crystal & symmetry & system & method & remark & result \\
\hline
a single Cl adatom on Au(100) & - & - & r²SCAN+rVV10 & this method missed its lab check on barriers & minimum activation energy for surface diffusion by hopping 0.133 eV \\
the reaction 13 Al(CH3)3(g) + 5/2 [NiCl2]2(g) → Ni5Al3(s) + 10 Al(CH3)2Cl(g) + 19 CH3(g) & - & - & rev-vdW-DF2 & this method missed its lab check, putting depositions too far uphill & reaction energy (electronic) 13.07 eV; reaction free energy ΔG(T = 200 °C, pi = 1 bar for each gas) 3.55 eV; reaction free energy ΔG(T = 300 °C, pi = 1 bar for each gas) 1.88 eV; reaction free energy ΔG(T = 400 °C, pi = 1 bar for each gas) 0.24 eV \\
α-cristobalite SiO2(101) surface with 4.9 single silanol groups per nm² & - & band of the bend of OH bonded to Si (the lower in wavenumber of 2 such; one mode per cell) at the reacting site after the step Ge-O-H* + Hf(NMe2)4 → Ge-O-Hf(NMe2)3* + HNMe2 (earlier: GeCl4 binds at O-H and loses Cl as HCl, then H2O replaces the grafted group's Cl with OH, releasing HCl (three times)), in-plane cell area of 1.6 nm² & rev-vdW-DF2 & not checked against measurements; the product may have lower forms & infrared band strength per cell for out-of-plane polarisation 1.4 km/mol \\
a-In–Ga–Zn–O with cation ratio In:Ga:Zn = 2:3:1 & - & O atom (bonded to 1 In and 2 Ga; to 2 Ga without the defect; 3.19 Å from the defect) at interstitial H (charge +1; as a hydroxyl; nearest metals Ga at 2.5 Å, In at 2.6 Å, Zn at 2.7 Å, In at 2.8 Å and Ga at 2.8 Å) & LAK on r²SCAN geometries & such values missed their lab check; a learned potential made the glass & ¹⁷O quadrupolar coupling constant C_Q 5.00 MHz \\
diamond (C) & - & Sn_C–Be_C, charge -1, spin 1/2, about C3v symmetry, nucleus: Sn with 6 C at 1.93 to 2.46 Å and 1 Be at 1.96 Å, part of the defect, 1.96 Å from the atom with the most spin & DD-PBE0 on HSE06 geometries & the isotropic part lacks core polarization & isotropic component of the tin-119 hyperfine tensor -6325 MHz; ¹¹⁹Sn dipolar hyperfine coupling T (A∥ = a_iso + 2T) -362 MHz \\
amorphous phase of HfSiO4 & - & reaction Hf-O + H2S → Hf-SH + H-O of one molecule with one Hf-O bond, one bond chosen as representative, 2.06 Å long, coordination 6 O at the attacked Hf and 3 Hf at the leaving O, angles to the bond at that O 111° and 115° & r²SCAN+rVV10 & this method missed its lab check on reaction energies; a learned potential made the glass; other bonds change too; the search is unsure in glasses with a metal; the attacked bond doesn't fully break & ΔGr (T = 25 °C, pi = 1 bar for every gas) 1.59 eV; ΔGr (T = 400 °C, pi = 1 bar for every gas) 2.25 eV; ΔGr (T = 900 °C, pi = 1 bar for every gas) 3.09 eV \\
dimer-reconstructed Si(100)-(2×1) surface with each dimer atom capped by one Cl & - & etch step (*Si)SiCl3 + Br(g) → *Si• + SiBrCl3(g) (Br• breaking the last Si-Si back bond; once the site has reacted with 2 Cl2), surface area of 1.18 nm² per cell & HSE06-D3(BJ)//r²SCAN+rVV10 with a ωB97M-V cluster correction & r2SCAN+rVV10 missed its lab check on barriers; a lower path may exist; includes the strain of a crowded layer; semilocal DFT tends to lower or remove radicals' barriers & forward activation barrier starting from the adsorbed reactant 0.82 eV \\
a regular Hf-O bond near the interface of HfO2 on GaN(0001) & - & 1.4 Å into the amorphous HfO2 from interface 1, the Ga face, (0001), of GaN against HfO2, total charge 0, reaction: among the atoms of Hf-O + H2, a step that breaks H-H and forms O-H, Hf-H and Hf-H & DFT (r2SCAN) & one path at one site in one model; not checked against measurements & energy of the initial state with respect to the neutral site plus free H2 1.18 eV; energy of the final state with respect to the neutral site plus free H2 1.16 eV \\
H diffusion along the coincidence interface of W(001) with TiN(001) & - & commensurate 8:9 interface supercell, rotated 45°, TiN strained -0.2%/-0.2% & DFT (PBEsol) & the same calculation in r2SCAN missed its lab check; an idealized interface & interstitial H migration energy along [010] 0.55 eV; interstitial H migration energy along [-100] 0.55 eV \\
gaseous PtMe3(NH2) & - & name: amidotrimethylplatinum & G0W0@ωB97X-D3(BJ)//ωB97X-D3(BJ) & not checked against measurements & ionisation energy of occupied level 1, counted from the highest, degenerate levels grouped 8.5 eV; ionisation energy of occupied level 2, counted from the highest, degenerate levels grouped 8.5 eV; ionisation energy of occupied level 3, counted from the highest, degenerate levels grouped 9.8 eV; ionisation energy of occupied level 4, counted from the highest, degenerate levels grouped 10.8 eV; ionisation energy of occupied level 5, counted from the highest, degenerate levels grouped 12.0 eV; ionisation energy of occupied level 6, counted from the highest, degenerate levels grouped 12.4 eV \\
zinc blende InP & - & point defect Ag_In, ground-state configuration in each charge state & hybrid DFT (HSE06) & - & formation energy relative to the unstrained crystal at -1.5% hydrostatic volume strain, defect charge 0 -32 meV; formation energy relative to the unstrained crystal at +1.5% hydrostatic volume strain, defect charge 0 28 meV; ΔEf at -2% biaxial strain in the (001) plane, lowest-energy defect orientation, q = 0 -183 meV; ΔEf at +2% biaxial strain in the (001) plane, lowest-energy defect orientation, q = 0 -39 meV; change in defect formation energy at -1% strain under uniaxial stress along [110] for charge state 0, most favorable orientation -37 meV; change in defect formation energy at +1% strain under uniaxial stress along [110] for charge state 0, most favorable orientation -39 meV \\
ScAl3 & Pm-3m, No. 221 & random distribution of Ni on the Al sublattice, 16% of Al sites, equivalent to 12.0 per 100 total lattice sites & LDA on PBEsol geometries & - & DOS at EF 0.47 states/(eV atom) \\
Cl-doped cubic ZnS (F-43m) with 6.25% of the S sites substituted (1.6×10²¹ cm⁻³) & - & neutral dopants in a periodic supercell, undoped r2SCAN lattice parameters, without SOC & HSE06 on r²SCAN geometries & this method missed its lab check; the sampled k-points may miss some valleys & absorption-edge upshift ΔE (undoped host + jellium, same electron concentration n) 1.252 eV; m*e,opt of the undoped host at matched carrier density with jellium compensation 0.462 m_0; unscreened plasma frequency of the undoped host with the same number of electrons in a jellium background 2.18 eV \\
reaction Al(N(CH3)3)* → Al* + N(CH3)3* on Rh(111) precovered with 9.9 AlCl per nm² & - & in-plane cell area 1.01 nm² & rev-vdW-DF2 & the saddle has no imaginary mode on a rigid slab; the surface itself rearranges; the layer rearranges into a higher form than its reference, and a lower one may exist & zero-point vibrational energy correction to the forward reaction barrier -0.06 eV \\
the reaction SiHCl3* → SiCl3* + H* on Si-terminated C54-TiSi2(111) precovered with 1.7 C6H6 per nm² & - & 1.82 nm² cell & harmonic transition-state theory on rev-vdW-DF2 & this method missed its lab check on clean surfaces' barriers; an adsorbed state may be short-lived; no saddle, as the path falls straight to the products; may be too fast, as any rise to the separated fragments isn't counted & log10 of the forward rate constant in s⁻¹ at 200 °C 12.5; log10 of the forward rate constant in s⁻¹ at 300 °C 12.4; log10 of the forward rate constant in s⁻¹ at 400 °C 12.4 \\
reaction Ti(C6H6)2* → Ti(cyclo[CCHCHCHCHCH])(C6H6)* + H* on Si/Ti-terminated Ti5Si3(0001) & - & - & harmonic transition-state theory on RPBE//rev-vdW-DF2 & the program warned about an electronic state & log10 of the forward rate constant in s⁻¹ at 200 °C 10.7; log10 of the forward rate constant in s⁻¹ at 300 °C 11.1; log10 of the forward rate constant in s⁻¹ at 400 °C 11.4; log₁₀(k_−1/s⁻¹), reverse step, per site with θ = 1 for each reacting adsorbate, T = 300 °C -6.5; log10 of the reaction probability per incident gas molecule at 300 °C -3.4 \\